Formula	Case	Functional	Remark	Result
an adlayer of acac on Ir(111)	1.03 nm² cell, acac: acetylacetonate	r2SCAN+rVV10//rev-vdW-DF2	not checked against measurements; at best metastable in rev-vdW-DF2; a forced packing, past saturation	mean formation energy per adsorbate (4.8 per nm², against CH4(g), H2O(g) and H2(g)) 5.78 eV
antipolar orthorhombic (Pbca) HfO2 with Se on 6.25% of the anion sites	stress-free, Hf32O60Se4 cell	LDA	not checked against measurements	shortest edge of the pseudocubic cell 5.024 Å; middle edge of the pseudocubic cell 5.068 Å; longest edge of the pseudocubic cell 5.271 Å
(111) SrTiO₃/LaAlO₃ perovskite SL	1 and 1 cation planes in turn, stress-free, space group I-4, pseudocubic axes a ≤ b ≤ c, single domain at 0 K and fixed strain	LDA	the same calculation in r2SCAN+rVV10 missed its lab check; omits the quantum motion that keeps real SrTiO3 non-polar	permittivity between fields of ±1 MV/cm (normal to the layers) 40.9; polarization induced by 1 MV/cm (normal to the layers, in the stiffer sense) 3.47 μC/cm²; energy density stored at 1 MV/cm (normal to the layers, in the stiffer sense) 1.73 J/cm³; polarization induced by 1 MV/cm (normal to the layers, in the softer sense) 3.60 μC/cm²; energy density stored at 1 MV/cm (normal to the layers, in the softer sense) 1.81 J/cm³
otherwise clean Si(001)-2×1 with rebonded SB steps	reaction SiH2Cl* → SiHCl* + H* (decomposition of an adsorbed fragment; the group's H moves to a surface Si atom that is two bonds from its site, and its Si atom bonds to a surface Si atom that is bonded to its site) at two neighbouring rebonded atoms at a step's foot (Si-SiH2Cl and Si-Cl), 4.73 nm² cell	rev-vdW-DF2//r2SCAN+rVV10	r2SCAN+rVV10 missed its lab check on barriers; a bare dimer is flat rather than buckled in some state; its electronic state is in doubt; the steps were kept buckled, though a level form with spins is lower in some methods	activation barrier 0.66 eV; reverse barrier 1.22 eV; overall barrier (largest rise from any state to a later one) 0.66 eV